First-principles data

the gas-phase reaction ZnEt2 → ZnHEt + C2H4
functional: ωB97M-V//PBE0-D3(BJ)
remark: not checked against measurements
activation enthalpy at 298 K (one step): 188.2 kJ/mol
Gibbs energy of activation at 298 K and 1 bar (one step): 193 kJ/mol
Gibbs energy of activation at 500 K and 1 bar (one step): 196 kJ/mol
Gibbs energy of activation at 700 K and 1 bar (one step): 199 kJ/mol

fluorinated anatase TiO2(001), with 4.7 terminal F per nm², band of the Ti-F stretch of F bonded to Ti (6 modes per cell), 1.3 nm² cell
functional: rev-vdW-DF2
remark: not checked against measurements; the real surface's full reconstruction is left out
infrared intensity (per cell, field normal to the surface): 190 km/mol

clean GaAs(110) surface, Si atom (in Cl3Si; bonded to 3 Cl, and to As of the surface) of reacted SiCl4 (split into Cl3Si (on As) and Cl (on Ga)), areal coverage of 0.74 per square nanometer
functional: HSE06 ΔSCF on r2SCAN+rVV10 geometries
remark: not checked against measurements; other products may be lower
core-level Si 2p3/2 binding-energy shift (relative to Si bonded to 4 Cl in gaseous SiCl4): -2.38 eV

the gas-phase dissociative ionization e⁻ + EtCpH → C7H9 (SMILES C[CH]C1=CC=CC1) + H⁺ + 2 e⁻, parent molecule: 1-ethylcyclopentadiene
functional: CCSD(T)//ωB97X-D3(BJ)
thermochemical threshold energy at 0 K: 16.99 eV

Sr substituting for Hf at the 180° domain wall on (010) in ferroelectric orthorhombic (Pca2_1) HfO2, tetragonal order reversed and polar layers in registry across the DW (local Pbca structure), defect charge -2, site (0, 0, 0) of the nonpolar reference cell, 1 defect/53 Å² of DW, DW propagation by O displacement across the cation plane
functional: r2SCAN on r2SCAN+rVV10 geometries
remark: not checked against measurements
barrier for the same area of wall without the defect: 0.856 eV

oxygen vacancy with incorporated nitrogen near the interface between amorphous HfO2 and the amorphous In2O3 beneath it, distance from interface 1 into the amorphous HfO2: 0.0 Å
functional: HSE06
remark: one site in one model; includes a wider rearrangement of the stack; this method missed its lab check
transition level above valence band of amorphous In2O3 (+4/+3): 1.57 eV
transition level above valence band of amorphous In2O3 (+3/-1): 1.83 eV

amorphous-phase Na2Si2O5, reaction Na-O + H2O → Na-OH + H-O of one molecule with one Na-O bond, at one 2.2 Å bond picked for a low transition state and for a low product, with the attacked Na bonded to 3 O, and the leaving O to 1 Si and 2 Na at angles of 87° and 145° to the bond, at the transition state
functional: r2SCAN+rVV10
remark: a learned potential made the glass; other bonds change too; the product is barely a minimum
distance from the attacked Na to the leaving O: 3.42 Å
distance from the attacked Na to the molecule's O: 2.22 Å
distance from the molecule's O to the transferred H: 2.11 Å
distance from the leaving O to the transferred H: 0.99 Å

wurtzite AlN (P63mc), N on Al's site, net spin 1 μB at charge -3 and 0 μB at charge -4, in a metastable form at charge -3
functional: DD-r2SCAN + one-dimensional multiphonon theory with HSE06 coupling
remark: an unsure charge correction; one vibration describes it poorly; other routes probably dominate; the repulsion is overstated; such values missed their lab check badly, and real capture can be far faster
direct multiphonon capture cross-section at 300 K (electron capture at charge -3): 2.3e-22 cm²

gaseous SiFBrI2, name: bromofluorodiiodosilane
functional: CCSD(T)//ωB97X-D3(BJ)
vertical ionization energy: 9.82 eV
adiabatic ionization energy: 9.58 eV

AsH3 adsorbate on a clean TiN(100) substrate, molecular adsorption, coverage 0.86 nm⁻²
functional: vdW-DF2
remark: the program warned about an electronic state
shortest bond from adsorbate As to surface Ti: 2.93 Å

gas-phase reaction Ta(SiH3)F4 → Ta(SiH3)F3 + F
functional: a collision-limit estimate on CCSD(T)//PBE0-D3(BJ)
remark: not checked against measurements
log10 of an upper bound on the high-pressure rate constant in s⁻¹ (200 °C): -46.4
log10 of an upper bound on the high-pressure rate constant in s⁻¹ (300 °C): -35.1
log10 of an upper bound on the high-pressure rate constant in s⁻¹ (400 °C): -27.2

clean Si(001)-2x1, neutral Ga atom on Si's site, surface cell area 2.36 nm²
functional: r2SCAN+rVV10
mean length of the Ga atom's bonds to the host (in the ninth atomic layer): 2.38 Å

gaseous CF3CH2I, name: 1,1,1-trifluoro-2-iodoethane
functional: binary-encounter-Bethe (BEB) theory on Hartree-Fock orbitals with an ωB97M-V threshold
remark: not checked against measurements
electron-impact ionization rate coefficient (Maxwellian electrons, kT = 2 eV): 3.8e-16 m³/s
electron-impact ionization rate coefficient (Maxwellian electrons, kT = 3 eV): 2.7e-15 m³/s
electron-impact ionization rate coefficient (Maxwellian electrons, kT = 5 eV): 1.6e-14 m³/s
electron-impact ionization rate coefficient (Maxwellian electrons, kT = 10 eV): 7.6e-14 m³/s

the aqueous cleavage of the Si-O bond of SiF2-O in the ring SiF2O(SiH2O)3 (a cluster model of SiO2) by acid hydrolysis with H3O⁺, 3 further explicit waters, etchant at 1 mol/L, associative path
functional: PBE0-D3(BJ)/SMD//B3LYP-D4
remark: this method missed its lab check; probably too high, as the hydronium must stay beside the bond
Gibbs energy barrier at 25 °C (largest rise from the reactants or any minimum reached first): 79.9 kJ/mol
log10 of the Eyring rate per bond in s⁻¹ (25 °C, 1 mol/L of etchant): -1.2

Si–O bond cleavage by aqueous OH⁻ in the low-k organosilicate cluster model Si(CH3)2F-OSiH3, explicit solvation by 3 further H2O, 1 mol dm⁻³ etchant, by an associative mechanism
functional: LC-ωPBE-D3(BJ)/SMD//B3LYP-D4
remark: this method missed its lab check
Gibbs energy of the reactant complex relative to the separated reactants (25 °C): 40.8 kJ/mol
Gibbs energy of the first transition state relative to the separated reactants (Si-O forms, 25 °C): 56.5 kJ/mol
Gibbs energy of the intermediate relative to the separated reactants (adduct, 25 °C): 28.4 kJ/mol
Gibbs energy of the second transition state relative to the separated reactants (Si-O breaks, 25 °C): 36.5 kJ/mol
Gibbs energy of the product complex relative to the separated reactants (25 °C): 0.6 kJ/mol

SiO2 on relaxed Si0.5Ge0.5(001), Si atom (bonded to 2 O at 1.62 to 1.65 Å, 1 Si at 2.28 Å and 1 Ge at 2.36 Å; 0.9 Å into the Si0.5Ge0.5 from the interface) in a stack
functional: PBEsol ΔSCF on HSE06 geometries
remark: atoms' shifts narrowly missed their lab check; one small model of the interface; the alloy is an ordered stand-in; the frozen core made Si's shifts 12% too large in test molecules
core-level Si 2p binding-energy shift (relative to the mean line inside the Si0.5Ge0.5): 1.30 eV
initial-state part of the Si 2p shift (relative to the mean line inside the Si0.5Ge0.5): 0.60 eV
final-state (screening) part of the Si 2p shift (relative to the mean line inside the Si0.5Ge0.5): 0.70 eV

HF2⁻-induced Si–N scission of Si(OSiH3)(NH2)2-NHSiH3 (SiON cluster model) in water, explicit solvation by 3 further H2O, 1 mol dm⁻³ etchant, by an associative mechanism
functional: r2SCAN-D4/SMD//B3LYP-D4
remark: this method missed its lab check; in ωB97M-V/SMD it lies below a neighboring minimum, so is no barrier from that side
Gibbs energy of the second transition state relative to the separated reactants (H transfer, 25 °C): 29.0 kJ/mol
Gibbs energy of the third transition state relative to the separated reactants (H transfer, 25 °C): 32.2 kJ/mol

M-phase (P21/c) HfO2 (110) film with 8 layers of metal ions and vacuum on both sides, F substituted for O at 2 F per O, 3 O replaced per 38 Å² on each face
functional: r2SCAN+rVV10
remark: the same calculation in HSE06 missed its lab check; the k-mesh can miss a band edge
ionisation energy (from the bulk band edge, mean of both faces): 9.93 eV

In-Ga-Zn oxide (amorphous, 3:1:1 metal atomic ratio), O atom (bonded to 3 In; to 4 In without the defect; 3.22 Å from the defect) at an O vacancy holding one H (charge +1; as H on metal; the missing O was bonded to 3 In and 1 Ga; nearest metals Ga at 2.0 Å, In at 2.3 Å, In at 2.4 Å, In at 2.5 Å and In at 2.9 Å)
functional: LAK on r2SCAN geometries
remark: such values missed their lab check; a learned potential made the glass
quadrupole coupling C_Q of ¹⁷O: -3.56 MHz

cubic SrTiO3 (Pm-3m), Sb on Ti's site
functional: HSE06
distance from the Sb atom to its nearest neighbour, O (charge +1): 1.95 Å
displacement of the Sb atom from the lattice site (charge +1): 0.00 Å

tantalum hemicarbide (P-3m1, no. 164), Al diffusing by the vacancy mechanism, on the Ta sublattice, in a pair with one Ta vacancy
functional: r²SCAN
remark: not checked against measurements; activation energies built on it missed their lab check
migration barrier (within the (001) plane): 3.41 eV
upper bound on the migration barrier (in all three dimensions): 5.78 eV
top of the highest hop in which the guest moves (above the lowest guest-vacancy pair): 1.70 eV

Mo (Im-3m), free-standing 0.73 nm thick (111) film, 8 atomic layers, with 5.8 H atoms/nm² adsorbed in an ordered layer on the top face
functional: PBEsol on rescaled r2SCAN geometries
remark: this method missed its lab check on elements' work functions
work function (mean of the top and bottom faces): 4.13 eV

α-cristobalite SiO2(101) surface with 4.9 single silanol groups per nm², C atom (in C8H20MoN3; bonded to N and 3 C; one of 2 alike) of the adsorbed product of the step O-Mo(NtBu)2(NMe2)* + NH3 → O-Mo(NtBu)2(NH2)* + HNMe2 (earlier: Mo(NtBu)2(NMe2)2 binds at O-H and loses NMe2 as HNMe2), areal coverage of 0.61 per square nanometer
functional: PBEsol ΔSCF on r2SCAN+rVV10 geometries
remark: not checked against measurements; the product may have lower forms
core-level C 1s binding-energy shift (relative to C bonded to N and 3 C in gaseous Mo(NtBu)2(NMe2)2): 0.44 eV

θ-tantalum nitride, substitutional B impurity at the N site
functional: r²SCAN
remark: not checked against measurements
relaxation volume: 3.8 Å³
slope of the formation energy with tensile biaxial strain in the (001) plane: -170 meV/%
slope of the formation energy with tensile strain under uniaxial stress along [100]: -60 meV/%

SiHCl2 + H⁺ + 2e⁻ channel in the electron ionization of gas-phase SiH2Cl2
functional: B2GP-PLYP-D3(BJ)//ωB97X-D3(BJ)
remark: not checked against measurements
thermochemical threshold energy at 0 K: 17.37 eV

non-crystalline Al2O3 with 7.2 surface OH groups per square nanometer, reaction triazole → C2H2N3* + H* (by N-H scission; triazole = 1,2,4-triazole), 1.11 nm² surface unit cell
functional: ωB97M-V//r2SCAN+rVV10
remark: r2SCAN+rVV10 missed its lab check on barriers; includes a surface proton's move; one patch of a glass that a learned potential made; other bonds change too; the slab has a lower form
activation barrier (from the adsorbed state): 0.88 eV

molybdenum disilicide (I4/mmm, no. 139), Ta diffusing by the vacancy mechanism, on the Mo sublattice, in a pair with one Mo vacancy
functional: r²SCAN
remark: this method missed its lab check; may not be converged with the cell's size; a structure wasn't relaxed in its final electronic state; an upper bound
activation energy of diffusion at a fixed vacancy concentration: 6.37 eV

tantalum (Im-3m, no. 229), free-standing 1.09 nm diameter [110] nanowire, 24 atoms/cell, 300 K, I ∥ wire axis
functional: PBEsol + non-self-consistent spin-orbit coupling on rescaled r2SCAN geometries
remark: not checked against measurements; functionals differ widely on its moments
ballistic conductance (Fermi level shifted by -0.2 eV): 6.98 G₀
ballistic conductance (Fermi level shifted by -0.1 eV): 9.01 G₀
ballistic conductance (Fermi level shifted by +0.1 eV): 8.63 G₀
ballistic conductance (Fermi level shifted by +0.2 eV): 6.95 G₀

cobalt disilicide (Fm-3m, no. 225), Li diffusing by the vacancy mechanism, on the Si sublattice, in a pair with one Si vacancy
functional: RPBE on r2SCAN geometries
remark: not checked against measurements; an upper bound; a lower path may be missing; activation energies built on it missed their lab check
migration barrier (in all three dimensions): 1.42 eV
top of the highest hop in which the guest moves (above the lowest guest-vacancy pair): 0.92 eV

an O vacancy with added H near the interface of amorphous Al2O3 on amorphous InGaZnO4, 0.2 Å into the amorphous InGaZnO4 from interface 1
functional: HSE06
remark: one site in one model; the passivant doesn't stay bonded at the defect; its depth differs with its charge
net spin moment (charge state +3): 0.00 μB
length of the H atom's shortest bond, to O (charge state +3): 0.965 Å
intrinsic atomic orbital (IAO) charge of the H atom (charge state +3): 0.37 e

β-phase Si3N4(0001) with surface group densities of 6.0 nm⁻² (NH2) and 6.0 nm⁻² (NH), reaction N-H* + SiH2(NHtBu)2 → N-SiH2(NHtBu)* + tBuNH2 (first ligand exchange), surface cell area 1.50 nm²
functional: rev-vdW-DF2//r2SCAN+rVV10
remark: r2SCAN+rVV10 missed its lab check on barriers
activation barrier (from the adsorbed state): 1.40 eV
transition-state energy (relative to the separated reactants): 0.81 eV
reverse barrier (from the adsorbed products): 1.68 eV
overall barrier (largest rise from any state to a later one, desorption included): 1.40 eV

Y/GaS monolayer with one upper-face S monovacancy (one Y atom, no substrate)
functional: rev-vdW-DF2 on r2SCAN+rVV10 geometries
remark: the same calculation in r2SCAN+rVV10 missed its lab check; may not be converged; a lower state that displaces an atom of the sheet isn't counted
binding energy (at its deepest site, against the free atom, positive if bound): 3.94 eV
energy relative to an adatom on the pristine sheet (at its deepest site): -2.19 eV